## α-cristobalite SiO₂(101) with a single-silanol density of 4.9 nm⁻², band of the Si-O stretch of OH bonded to Si and Y (one mode per cell) at the reacting site before the step Y-O-H* + HfCl4 → Y-O-HfCl3* + HCl (earlier: YCp3 binds at O-H and loses Cp as CpH, then H2O replaces the grafted group's Cp with OH, releasing CpH (twice)), 1.6 nm² supercell
rev-vdW-DF2 results
remark: such values missed their lab check in r2SCAN+rVV10; one OH had gained or lost an atom beforehand, which the equation doesn't show
harmonic wavenumber: 846 cm-1

## amorphous InGaZnO4 with 6.9 OH per nm², band of the Al-O stretch of OH bonded to Al and In (mixed with the Al-O stretch of OH bonded to Al and Zn; one mode per cell) at the reacting site after the step O-AlCl2* + H2O → O-AlCl(OH)* + HCl (earlier: AlCl3 monomer binds at O-H and loses Cl as HCl), 1.2 nm² cell
DFT-PBEsol results
remark: such values missed their lab check in r2SCAN+rVV10; one small patch, and a learned potential made the glass; the product may have lower forms
harmonic wavenumber: 651 cm-1